PtGeTe(100) (space group P2_13) / RPBE (remark: on (100), next to Pt) / DFT-RPBE H2 dissociation barrier starting from the gas-phase molecule: 0.68 eV / H2 dissociation TS energy (RPBE): 0.68 eV / RPBE dissociative adsorption energy of H2 (adjacent fragments): 0.41 eV
L10 PdFe(101) / RPBE (remark: on (101), nearest to Fe) / DFT-RPBE H2 dissociation barrier starting from the gas-phase molecule: 0.16 eV / H2 dissociation TS energy (RPBE): 0.16 eV